{"formula": "In6GaP3As4", "sg": "R3m", "case": "Si substituting for As (site 4 of 4), 1 in 16", "xc": "r²SCAN+rVV10", "remark": "doubtful: it includes the strain energy of another functional's geometry", "energy of substitution [eV]": 1.71}
{"formula": "tetragonal ordered AlP0.25As0.5Sb0.25", "sg": "I-4", "xc": "DFT (PBEsol)", "remark": "doubtful", "average electron effective mass [m_e]": 0.28}